Compound  Space group  Functional  Result
V-phase Al5Cu6Mg2  -  r²SCAN  n(Cu 3d) per atom summed over filled states 9.7; DOS-weighted average of E − EF over occupied Cu 3d states -3.76 eV; n(Al 3p) per atom summed over filled states 2.7; DOS-weighted average of E − EF over occupied Al 3p states -3.75 eV
orthorhombic LiKCsBr3  Cmcm, no. 63  r2SCAN+rVV10  n(Cs 5p) per atom summed over filled states 6.0; barycentre of the filled part of the Cs 5p band referenced to the valence band edge Ev -6.43 eV; n(K 3p) per atom summed over filled states 6.0; barycentre of the filled part of the K 3p band referenced to the valence band edge Ev -11.37 eV; n(Br 4p) per atom summed over filled states 5.8; barycentre of the filled part of the Br 4p band referenced to the valence band edge Ev -0.71 eV
Sr2PdAu4Sn3  P-4m2  r²SCAN  n(Pd 4d) per atom summed over filled states 9.5; DOS-weighted average of E − EF over occupied Pd 4d states -2.10 eV; n(Au 5d) per atom summed over filled states 9.7; DOS-weighted average of E − EF over occupied Au 5d states -4.88 eV; n(Sn 5s) per atom summed over filled states 1.6; DOS-weighted average of E − EF over occupied Sn 5s states -7.54 eV
monoclinic Pd4VHf2As4  Pm, no. 6  r²SCAN  n(Hf 5d) per atom summed over filled states 3.0; DOS-weighted average of E − EF over occupied Hf 5d states -3.14 eV; n(V 3d) per atom summed over filled states 3.9; DOS-weighted average of E − EF over occupied V 3d states -1.78 eV; n(Pd 4d) per atom summed over filled states 9.2; DOS-weighted average of E − EF over occupied Pd 4d states -3.71 eV
monoclinic Al3Rh2Ca2  C2/m, no. 12  r²SCAN  n(Rh 4d) per atom summed over filled states 8.7; DOS-weighted average of E − EF over occupied Rh 4d states -2.57 eV; n(Al 3p) per atom summed over filled states 2.3; DOS-weighted average of E − EF over occupied Al 3p states -2.83 eV
monoclinic UTl2Cl5F  Cm, no. 8  r2SCAN+rVV10  n(U 5f) per atom summed over filled states 2.8; barycentre of the filled part of the U 5f band referenced to the valence band edge Ev -1.04 eV; n(Cl 3p) per atom summed over filled states 5.3; barycentre of the filled part of the Cl 3p band referenced to the valence band edge Ev -3.41 eV; n(F 2p) per atom summed over filled states 5.4; barycentre of the filled part of the F 2p band referenced to the valence band edge Ev -5.75 eV
SrLaAlO4  I4mm  r²SCAN  n(O 2p) per atom summed over filled states 5.1; barycentre of the filled part of the O 2p band referenced to the valence band edge Ev -1.74 eV
orthorhombic Ag5Pd6Te  Immm, no. 71  r²SCAN  n(Te 5p) per atom summed over filled states 3.9; DOS-weighted average of E − EF over occupied Te 5p states -5.46 eV